[r2SCAN+rVV10] IrCs4O4 (space group I4/m): electron density of states mass = 11 m_e, effective density of conduction states at 300 K = 9.1e+20 per cm³, distance to the next conduction band of its spin = 0.00 eV, hole mass = 21 m_e, hole density of states mass = 11 m_e, effective density of valence states at 300 K = 9.6e+20 per cm³